Computed values

Task: estimate the r²SCAN+rVV10 result for atomic Cl adsorbed on α-cristobalite SiO2(101) with 4.9 single silanols per nm² (adsorbate surface density 0.61 × 10¹⁸ m⁻²).
Answer: adsorbate charge state from Bader charge analysis (net charge, electron gain negative) -0.16 e, adsorption-induced vacuum level shift 0.10 eV and modulus of the adsorbate's Hirshfeld-projected spin magnetic moment 0.75 μB

Q: What does RPBE give for Co_2 on clean tetragonal W2N(001) (β-Mo2N structure) (lowest-energy structure found, surface reactions included) (remark: the same calculation in r2SCAN+rVV10 missed its lab check; it reacts with the surface, and a lower structure may well be missing; the surface is metastable, as it has a lower form)?
A: The cluster binding energy per atom vs. separated adatoms on the surface (positive = bound) is -0.08 eV, the energy per atom relative to the bulk metal is 0.02 eV and the binding energy per atom relative to free atoms (positive = bound) is 4.33 eV.

Q: What does rev-vdW-DF2 on r²SCAN+rVV10 geometries give for the reaction Sr-O + H2O → Sr-OH + H-O of one molecule with one Sr-O bond in a-SrTiO3 (at the bond site of the lowest-energy saddle point identified) (remark: barely checked against measurements; a learned potential made the glass; probably about 0.2 eV too low, to judge by coupled cluster on molecules; the search is unsure in glasses with a metal; the attacked bond doesn't fully break)?
A: The transition-state energy above the molecule's lowest state beside the bond is 0.04 eV.

Task: estimate the RPBE//r²SCAN+rVV10 result for the reaction aniline → NHPh* + H* (dissociative adsorption) on adsorbate-free Cu(111) (0.88 nm² supercell) (remark: r2SCAN+rVV10 missed its lab check on barriers).
Answer: ΔE‡ (from the adsorbed state) 1.79 eV, transition-state energy relative to the separated reactants 2.31 eV, reverse barrier 0.68 eV and E_a,overall (largest energy increase from any state to a later one) 2.31 eV

Q: What does r²SCAN with semicore states give for an In atom (bonded to 5 O at 2.08 to 2.20 Å) in amorphous In-Ga-Zn-O (In:Ga:Zn = 1:3:2) (non-defective cell, melt-quench realization 5) (remark: such values missed their lab check, which had only other elements; a learned potential made the glass)?
A: The ¹¹⁵In NMR quadrupolar coupling parameter C_Q is -129 MHz.

Q: What does r²SCAN+rVV10 give for Sc-doped rocksalt AlN with 4.17% of the cation sites substituted (σ = 0, single SQS configuration, Al46Sc2N48)?
A: The effective coordination number of aluminum is 6.0, the mean bond length around Al is 2.024 Å, the effective coordination number of scandium is 6.0, the mean bond length around Sc is 2.117 Å, the effective coordination number of nitrogen is 6.0 and the mean bond length around N is 2.027 Å.

Q: What does r²SCAN-D4//ωB97X-D3(BJ) give for the TaH(CH3)2Cl2···AlH2(CH3) product complex formed by gas-phase ligand exchange between Ta(CH3)3Cl2 and AlH3 (singlet state) (remark: not checked against measurements)?
A: The ΔH_298 with respect to the isolated reactants is -116.3 kJ/mol.

Q: What does ωB97M-V//r²SCAN+rVV10 give for the reaction La(acac)2* + Hacac(g) → La(acac)3* + H* (on O) at a top La atom (originally bonded to 6 O) on bare hexagonal La2O3(0001) (1.20 nm² cell) (remark: not checked against measurements; a state may be metastable; crowded by its periodic images)?
A: The energy of reaction for ligand uptake is -2.33 eV.

Q: What does transition-state theory on ωB97M(2)//ωB97M-V give for the gas-phase reaction Hf(MeCp)2Me(OMe) + NH3 → Hf(MeCp)2Me(NH2) + MeOH (remark: not checked against measurements; the barrier from the reactants' complex may be much higher)?
A: The log10 of the rate per molecule in s⁻¹ at a co-reactant partial pressure of 100 Pa and 200 °C is -7.4, the log10 of the rate per molecule in s⁻¹ at a co-reactant partial pressure of 100 Pa and 300 °C is -5.9 and the log10 of the rate per molecule in s⁻¹ at a co-reactant partial pressure of 100 Pa and 400 °C is -4.8.

Task: estimate the r²SCAN+rVV10 result for the reaction Ti-O + HF → Ti-F + H-O of one molecule with one Ti-O bond in amorphous TiO2 (at one 1.95 Å bond picked as typical, with the attacked Ti bonded to 6 O, and the leaving O to 3 Ti at angles of 107° and 135° to the bond, in the product) (remark: a learned potential made the glass; other bonds change too; the molecule splits at another bond first; the attacked bond doesn't fully break).
Answer: distance between the attacked Ti and the leaving O 2.14 Å, Ti(attacked)–F(molecule) distance 2.01 Å, internuclear distance r from the transferred H to the F of the attacking molecule 1.81 Å and r(leaving O···transferred H) 0.99 Å

Q: What does r²SCAN+rVV10 give for an m-ZrO2 (001) slab in vacuum (P21/c, 6 cation layers) (+1.5% equibiaxial strain, adsorbate-free) (remark: not checked against measurements; the k-mesh can miss a band edge)?
A: The VBM depth below the mean vacuum level of the two faces is 7.20 eV, the E_vac − E_CBM averaged over both faces is 3.28 eV and the calculated energy gap (counting any surface states) is 3.9 eV.

Q: What does CCSD(T)//ωB97X-D3(BJ) give for cleavage of the SnI3–Cl bond in gas-phase SnClI3 (remark: not checked against measurements)?
A: The D_0 is 3.40 eV.